At the r²SCAN+rVV10 level, trigonal Au2Ga2SSe3 (P3m1, #156) (remark: doubtful) shows a D(E_F) of 0.156 states/eV per atom.
At the MACE-MPA-0 (machine-learned potential) level, monoclinic ordered SnSe0.5Te0.5 (Cm, #8) (+0.75% [001] uniaxial strain) shows a volume of 31 Å³/atom.
According to r2SCAN, tetragonal SrCaTi2O6 (I-42m, #121) has a formation energy per atom of -3.4 eV/atom.
At the r2SCAN level, orthorhombic ordered In0.25Ga0.75Sb (Amm2, #38) shows a formation energy per atom of -0.2 eV/atom.
According to PBE, rhombohedral cadmium carbonate (R-3c, #167) (cell parameters taken from MgCO3) has an electron effective mass of 0.69 m_e.
According to PET-OMat-S (machine-learned potential), GaBN2 (R3m) has a formation energy per atom of -0.5 eV/atom.
At the LDA (VWN) level, α-gallium nitride shows a theoretical smallest valence-to-conduction band gap at the same k-point of 2.112 eV. Experimentally, GaN (P63mc) has a band gap of 3.3 eV (0 K, direct).
At the PBE level, orthorhombic MgPbZnS3 (Imm2, #44) (at 6 gigapascals) shows a unit-cell edge length a of 3.694 angstrom, a b of 5.516 angstrom, a cell parameter along the c axis of 11.30 angstrom, a mass density of 5.669 g/cm³, a mean NN distance of 2.536 angstrom and a minimum first-shell distance around Mg of 2.501 angstrom.
At the PBE level, trigonal ordered Ga0.5Al0.5N (P3m1, #156) shows an electron effective mass of 0.23 m_e.
According to PBE, rhombohedral In6PAs4Sb (R3, #146) (-1% [1-100] uniaxial strain) has a unit-cell edge length a of 7.552 angstrom, a cell parameter along the c axis of 21.67 angstrom, a mass density of 5.276 g/cm³, a mean NN distance of 2.652 angstrom, a minimum first-shell distance around As of 2.670 angstrom and a longest center-to-vertex distance in the As coordination polyhedron of 2.702 angstrom.
At the r2SCAN level, Li5PS4Cl2 (Amm2) (+1% biaxial strain in the (001) plane) (remark: doubtful) shows a reciprocal of the direction-averaged inverse hole effective mass of 1.601 m_e.
At the PBEsol level, rhombohedral Mg6WTeO12 (R-3, #148) (remark: without LO-TO splitting) shows a highest phonon wavenumber at q = 0 (without LO–TO splitting) of 832 cm-1.
At the PBEsol level, tetragonal HfZrC2O8 (I-4m2, #119) (at 3 gigapascals) shows a theoretical smallest valence-to-conduction band gap at the same k-point of 4.694 eV.
According to r2SCAN, trigonal CaTiO2Te (P3m1, #156) ([0001]–[1-100] shear strain: +4.5%) has a density of states within about 0.2 eV of the Fermi energy of 0.140 states/eV per atom, a strain energy per atom of 4.914 meV per atom and a stress in shear of 2.016 GPa.
According to PBEsol, α-gallium(III) oxide (R-3c, #167) (at 1.5 gigapascals) has a theoretical band gap of 2.8 eV. Experiment gives Ga2O3 (α, corundum, R-3c) at ambient pressure a band gap of 5.1 eV.
According to r2SCAN, trigonal InGa2BN4 (P3m1, #156) (cell parameters taken from InAl2BN4) has a mean NN distance of 1.790 angstrom and an average of the 4 shortest interatomic distances from the Ga site of 1.900 angstrom.
According to CHGNet 0.3.0 (machine-learned potential), a sheet of MoTe2 (-1% biaxial strain in its plane) has a strain energy per atom of 1.987 meV per atom and a mean normal membrane stress (tension positive) of -0.831 N/m.
According to r2SCAN, hexagonal MnHgO2 (P6_3/mmc, #194) has a net spin moment of 0.8 Bohr magnetons per atom.
According to PBE, monoclinic Mn2PBr (Cm, #8) (-2% [100] uniaxial strain) has a volume of 20 Å³/atom.
According to PBEsol, trigonal YInAlN3 (P3m1, #156) has a reciprocal of the direction-averaged inverse hole effective mass of 0.712 m_e.
According to PET-OMAD-S (machine-learned potential), monoclinic In3B3P4As2 (Cm, #8) has a volume of 19 Å³/atom.
According to PBE+D3(BJ), monoclinic In2GaAlO6 (Cm, #8) (+2% isotropic strain within the (001) plane) has a theoretical smallest valence-to-conduction band gap at the same k-point of 1.629 eV.
At the PBEsol level, hexagonal AgIn (P-6m2, #187) (-1% [11-20] uniaxial strain) shows a theoretical band gap of 0.0 eV.
At the LDA level, trigonal TiSiC2 (P3m1, #156) shows a volume of 11 Å³/atom.